Computed values

Task: estimate the GGA-PBE result for rhombohedral Pb$_2$BiTaO$_6$ [R$\bar{3}$] (under uniaxial strain of -2% in the [11$\bar{2}$0] direction).
Answer: mean transverse strain ε$_{trans}$ 0.772 %

Task: estimate the GGA-PBE result for B11 TiCu (under uniaxial strain of -3% in the [001] direction).
Answer: mean transverse strain ε$_{trans}$ 1.123 %

Task: estimate the r2SCAN meta-GGA result for tetragonal BaMnSb$_2$ [I4/mmm] (under uniaxial strain of +0.75% in the [110] direction).
Answer: mean transverse strain ε$_{trans}$ -0.198 %

Task: estimate the PBE+D3(BJ) result for trigonal WMoSe$_3$Te [P3m1] (under uniaxial strain of -2.4% in the [0001] direction).
Answer: mean transverse strain ε$_{trans}$ 0.194 %

Q: What does GGA-PBE give for rhombohedral Sn$_2$Si$_5$C$_2$Ge$_5$ [R3m] (under uniaxial strain of -2% in the [0001] direction)?
A: The mean transverse strain ε$_{trans}$ is 0.373 %.

Q: What does GGA-PBEsol give for tetragonal SrMnBi$_2$ [I$\bar{4}$m2] (under uniaxial strain of +0.75% in the [110] direction)?
A: The mean transverse strain ε$_{trans}$ is -0.197 %.

Task: estimate the r2SCAN meta-GGA result for trigonal Cs$_2$TiF$_6$ [P$\bar{3}$m1] (under uniaxial strain of +1.2% in the [1$\bar{1}$00] direction).
Answer: mean transverse strain ε$_{trans}$ -0.414 %

Q: What does PBE+D3(BJ) give for rhombohedral GaS [R$\bar{3}$m] (under uniaxial strain of -2% in the [1$\bar{1}$00] direction)?
A: The mean transverse strain ε$_{trans}$ is 0.479 %.

Q: What does GGA-PBEsol give for rhombohedral NiO [R$\bar{3}$m] (under uniaxial strain of +1.2% in the [0001] direction)?
A: The mean transverse strain ε$_{trans}$ is -0.445 %.

Q: What does PBE+D3(BJ) give for V2WMoS8 [P-6m2] (-2% uniaxial strain along [1-100])?
A: The mean transverse strain ε$_{trans}$ is 0.381 %.

Q: What does GGA-PBE give for KW3O9 [P6mm] (+1.6% uniaxial strain along [0001])?
A: The mean transverse strain ε$_{trans}$ is -0.114 %.

Task: estimate the GGA-PBE result for AuLi5Cl6 [R3] (+2.4% uniaxial strain along [0001]).
Answer: mean transverse strain ε$_{trans}$ -0.876 %

Task: estimate the GGA-PBEsol result for hexagonal CaMg$_9$Co$_2$ [P6/mmm] (under uniaxial strain of -0.8% in the [1$\bar{1}$00] direction).
Answer: mean transverse strain ε$_{trans}$ 0.314 %

Q: What does GGA-PBEsol give for trigonal MgCd$_2$Hg$_3$Se$_6$ [P3m1] (under uniaxial strain of +2% in the [1$\bar{1}$00] direction)?
A: The mean transverse strain ε$_{trans}$ is -0.750 %.

Q: What does GGA-PBE give for trigonal Cd$_2$ZnS$_2$Se [P3m1] (under uniaxial strain of +3.6% in the [11$\bar{2}$0] direction)?
A: The mean transverse strain ε$_{trans}$ is -1.193 %.

Task: estimate the GGA-PBE result for tetragonal Zn$_5$Se$_2$Te$_3$ [I$\bar{4}$m2] (under uniaxial strain of +3% in the [001] direction).
Answer: mean transverse strain ε$_{trans}$ -1.012 %